DFT results

compound, symmetry, case, method, remark, result
monoclinic ZrO2, P21/c, "Cl on O's site next to Y on Zr's site, charge +1, spin 1/2, on the O site with 3 Zr at a mean 2.09 Å, about C1 symmetry, nucleus: Zr with 7 O at 2.04 to 2.28 Å, 2.21 Å from the atom with the most spin", PBEsol on HSE06 geometries, this charge is never the stable one, ⁹¹Zr quadrupole coupling constant C_Q 19.4 MHz; ∫(ρ↑ − ρ↓) dV over the atom's Voronoi cell -0.010 electrons
ordered Hf0.5Zr0.5O2, Pc, "pair made of a Ga-on-Hf substitution and a Ta-on-Hf substitution, polar orthorhombic phase, Hf and Zr in alternate (001) planes, charge -1, spin 1/2, about C1 symmetry, nucleus: Zr with 7 O at 2.08 to 2.29 Å, 3.39 Å from the atom with the most spin", PBEsol on HSE06 geometries, not checked against measurements, ⁹¹Zr quadrupole coupling constant C_Q 27.7 MHz
ZrSiO4, I41/amd, "Al on Si's site next to a vacancy of O, charge 0, spin 1/2, about Cs symmetry, nucleus: Zr with 7 O at 2.07 to 2.25 Å, 3.69 Å from the atom with the most spin", HSE, -, ⁹¹Zr quadrupole coupling constant C_Q -45.1 MHz; EFG asymmetry parameter η 0.27; ∫(ρ↑ − ρ↓) dV over the atom's Voronoi cell 0.173 electrons; PAW-sphere s spin population of the atom 0.012 electrons; local p-channel spin population (PAW-sphere projection) 0.005 electrons; d-projected spin magnetization within the atom's PAW sphere 0.060 electrons
monoclinic hafnium(IV) oxide, P2_1/c, "pair made of a Zr-on-Hf substitution and an O vacancy, charge -1, spin 1/2, on the O site with 4 Hf at a mean 2.20 Å, about C1 symmetry, nucleus: Zr with 6 O at 2.12 to 2.28 Å, part of the defect and with the most spin", HSE, not checked against measurements, ⁹¹Zr quadrupole coupling constant C_Q -25.0 MHz; EFG asymmetry parameter η 0.42
alpha-aluminum(III) oxide, R-3c, "pair made of a Zr-on-Al substitution and a Zr-on-Al substitution, charge -1, spin 1/2, about Ci symmetry, nucleus: Zr with 6 O at 2.07 to 2.23 Å, part of the defect and with the most spin, mean of 2 alike", DD-PBE0 on HSE06 geometries, "not checked against measurements; the sign means little, as η is near 1", ⁹¹Zr quadrupole coupling constant C_Q 26.3 MHz